With r2SCAN, we obtain for monoclinic RbBiS2 (space group C2/c) a total magnetic moment per atom of 0.00 μB/atom.
Calculations on monoclinic Zr2HIBr5 (space group Pm) with optB86b-vdW yield a total magnetic moment per atom of 0.00 μB/atom.
Calculations on orthorhombic LiSr2CuN2 (space group Pmmm) with r2SCAN+rVV10 yield a total magnetic moment per atom of 0.00 μB/atom.
With HSE06+D3, we obtain for hexagonal ZrCl2 (space group P63/mmc) a total magnetic moment per atom of 0.00 μB/atom.
With r2SCAN, we obtain for LaGa2Al2 (space group I4/mmm) a total magnetic moment per atom of 0.00 μB/atom.
With HSE06, we obtain for tetragonal CdZnO2 (space group I-42d) a total magnetic moment per atom of 0.00 μB/atom.
With r2SCAN+rVV10, we obtain for orthorhombic Tl3OBr (space group Pmma) a total magnetic moment per atom of 0.00 μB/atom.
With r2SCAN+rVV10, we obtain for LiBi3 (space group P4/mmm) a total magnetic moment per atom of 0.00 μB/atom.
Calculations on NaMgP (space group Pnma) with r2SCAN yield a total magnetic moment per atom of 0.00 μB/atom.
With r2SCANh, we obtain for monoclinic LiNbMoO6 (space group P21) a total magnetic moment per atom of 0.00 μB/atom.
Calculations on Ni3H4 (space group Pm-3m) with r2SCAN yield a total magnetic moment per atom of 0.00 μB/atom.
Calculations on hexagonal LaScAl (space group P63/mmc) with PBE yield a total magnetic moment per atom of 0.00 μB/atom.
Calculations on rhombohedral KInS2 (space group R-3m) with r2SCAN yield a total magnetic moment per atom of 0.00 μB/atom.
With r2SCAN, we obtain for orthorhombic Li2MgCd3 (space group Cmmm) a total magnetic moment per atom of 0.00 μB/atom.
With PBEsol, we obtain for LiCa (space group Pm-3m) a total magnetic moment per atom of 0.00 μB/atom.
Calculations on Sb2S2BrCl (space group Pmn21) with HSE06+D3 yield a total magnetic moment per atom of 0.00 μB/atom.
Calculations on hexagonal Fe3Sn2Sb (space group P6/mmm) with r2SCAN (remark: the magnetic order is undecided) yield a total magnetic moment per atom of 1.32 μB/atom.
With r2SCAN, we obtain for orthorhombic LiAgCl2 (space group Pmn21) a total magnetic moment per atom of 0.00 μB/atom.
Calculations on orthorhombic PrReOsB2 (space group Fdd2) with r2SCAN (remark: 4f moments left out) yield a total magnetic moment per atom of 0.00 μB/atom.
With r2SCAN+rVV10, we obtain for tetragonal CsCaI3 (space group I4/mcm) a total magnetic moment per atom of 0.00 μB/atom.
With r2SCAN, we obtain for rhombohedral Mg2Pd5CdPb2 (space group R3m) a total magnetic moment per atom of 0.00 μB/atom.
With r2SCAN, we obtain for tetragonal TiSiS (space group I4/mmm) (remark: the magnetic order is undecided) a total magnetic moment per atom of 0.04 μB/atom.
With vdW-DF3-opt2, we obtain for tetragonal Cs2AgBr4 (space group I4/mmm) a total magnetic moment per atom of 0.00 μB/atom.
Calculations on trigonal YBeBr (space group P-3m1) with PBE yield a total magnetic moment per atom of 0.00 μB/atom.